DFT results

Hg₆S₂TeSe₃ (space group P1)
functional: r2SCAN
highest zone-centre vibration of the computed cell: 254.9 cm⁻¹
energy of mixing from Hg3SSe2 and Hg3STe2 in the Cmc21 structure: 3.295 meV/atom

Ac4N2O2BrCl (space group Cm)
functional: r2SCAN
highest zone-centre vibration of the computed cell: 504.9 cm⁻¹
energy of mixing from Ac2NOCl and Ac2NOBr in the P3m1 structure: 3.771 meV/atom

PtGa (space group Pm-3m)
functional: PET-OMat-S (machine-learned potential)
highest zone-centre vibration of the computed cell: 168.4 cm⁻¹

SrCaZn₂Cl₈ (space group I-4)
functional: r2SCAN
highest zone-centre vibration of the computed cell: 289.6 cm⁻¹
energy of mixing from SrZnCl4 and CaZnCl4 in the I41/a structure: 2.951 meV/atom

PdPt₃B₂ (space group Pm)
functional: MACE-MPA-0 (machine-learned potential)
highest zone-centre vibration of the computed cell: 618.8 cm⁻¹
energy of mixing from Pd2B and Pt2B in the Pnnm structure: -14.76 meV/atom

Ag3AuC4N4S4 (space group Pm)
functional: PET-OMAD-S+D3(BJ) (machine-learned potential)
remark: doubtful: it relaxed to a cell whose proportions differ from the given one's by over 8%
highest zone-centre vibration of the computed cell: 2168 cm⁻¹
energy of mixing from AgCNS and AuCNS in the Pnnm structure: 6.008 meV/atom

icosahedral boron arsenide (B₆As)
functional: r2SCAN
highest zone-centre vibration of the computed cell: 1024 cm⁻¹

InGa3Sb2As2 (space group Pm)
functional: r2SCAN
highest zone-centre vibration of the computed cell: 243.2 cm⁻¹
energy of mixing from InGa3Sb4 and InGa3As4 in the Pm structure: 29.28 meV/atom

Al₃InP₃Sb (space group Pmm2)
functional: r2SCAN
highest zone-centre vibration of the computed cell: 438.7 cm⁻¹
energy of mixing from In4P3Sb and Al4P3Sb in the Pmm2 structure: 6.639 meV/atom

Mn₃CuN (space group P-4m2), same cell size and shape as Mn₃GaN
functional: SevenNet-0 (machine-learned potential)
remark: doubtful
highest zone-centre vibration of the computed cell: 542.5 cm⁻¹

ZnCdAt₄ (space group P2/m)
functional: rev-vdW-DF2
highest zone-centre vibration of the computed cell: 125.0 cm⁻¹
energy of mixing from CdAt2 and ZnAt2 in the P-3m1 structure: 6.300 meV/atom

Ba₂NiN₂ (space group Fmmm)
functional: r2SCAN
highest zone-centre vibration of the computed cell: 730.0 cm⁻¹
largest spin moment on one atom: 1.089 μB

Ba₂Sr₂CaO₅ (space group Cm)
functional: r2SCAN
highest zone-centre vibration of the computed cell: 365.3 cm⁻¹

ZnCdAl₂As₂O₂ (space group P2₁)
functional: HSE06
highest zone-centre vibration of the computed cell: 677.6 cm⁻¹
energy of mixing from ZnAlAsO and CdAlAsO in the Pca21 structure: -1.707 meV/atom

KRbSnCl6 (space group P3m1)
functional: r2SCAN
highest zone-centre vibration of the computed cell: 308.7 cm⁻¹

Nb₂Co₂GaBi (space group I-42d)
functional: HSE06
highest zone-centre vibration of the computed cell: 291.8 cm⁻¹